Calculated properties

Compound & System & Functional & Remark & Result \\
\hline
2H-MoSe$_{2}$:Cl (P63/mmc, 6.25% Se-site substitution, [Cl] = 2.0×10²¹ cm⁻³) & 3D bulk layered phase, charge-neutral ordered dopants, undoped r2SCAN+rVV10 cell, 3m dopant site, no spin-orbit & LAK on r²SCAN+rVV10 geometries & not checked against measurements; another form is close in energy, and other methods may prefer it; its carriers are neither clearly free nor bound & computed mean energy of the majority-spin impurity band in the gap (above the valence band edge) 0.84 eV; computed bottom of the majority-spin impurity band in the gap (above the valence band edge) 0.49 eV; computed top of the majority-spin impurity band in the gap (above the valence band edge) 1.26 eV; filling of the majority-spin impurity band in the gap 84 %; share on Cl of the majority-spin impurity band in the gap 6 %; share on Cl's neighbors of the majority-spin impurity band in the gap 81 % \\
MgZnO2 (Pmc21) with Ce on 12.5% of the Zn sites (2.6×10²¹ cm⁻³) & ordered alloy, periodic array of neutral dopants, at the undoped r2SCAN lattice, no spin-orbit coupling & HSE06 on r²SCAN geometries & not checked against measurements & computed mean energy of the majority-spin impurity band in the gap (above the valence band edge) 2.63 eV; computed bottom of the majority-spin impurity band in the gap (above the valence band edge) 2.62 eV; computed top of the majority-spin impurity band in the gap (above the valence band edge) 2.63 eV; filling of the majority-spin impurity band in the gap 100 %; share on Ce of the majority-spin impurity band in the gap 99 %; share on Ce's neighbors of the majority-spin impurity band in the gap 0.0 % \\